Calculated properties

Within HSE06@PBE, a neutral Mg self-interstitial in Zn$_2$HgMg$_2$Te$_5$ (space group Cm, #8) (30-atom cell) is found to have a computed largest spacing between adjacent energy levels near the Fermi level of 0.879 eV and a computed E$_{LUMO}$ − E$_{HOMO}$ of 0.879 eV.
A Sn-for-As substitution in Mg$_2$CaAs$_2$ (space group P$\bar{3}$m1, #164) (1 in 12) was studied in PBE (remark: doubtful), where its total spin moment per cell equals 0.186 Bohr magnetons and its largest local spin magnetic moment μ$_{spin}$ equals 0.022 Bohr magnetons.
Within PBE, a slab cut parallel to the (111) plane of GaFe$_3$ (about 8 Å thick, with Ni for the outermost Fe) is found to have a net spin moment of 1.09 μB/atom.
A Mg-for-Li substitution in LiBC (lithium borocarbide) (space group P6$_3$/mmc, #194) (1 in 18) was studied in PBE, where its cell length a equals 2.758 angstrom, its c-axis lattice parameter equals 7.072 angstrom, its average distance from the impurity site to the 12 nearest atoms equals 2.380 angstrom and its ΔV/V (per-atom volumes) equals 0.408 %.